Calculated properties

crystal & space group & method & result \\
\hline
monoclinic KNa$_{3}$B$_{3}$C$_{21}$ & #8 & r²SCAN & heat of formation -0.11 eV per atom \\
(100)-oriented cubic Sc$_{4}$Ge$_{3}$ surface & #220 & r²SCAN & surface energy σ 1.40 J/m^2 \\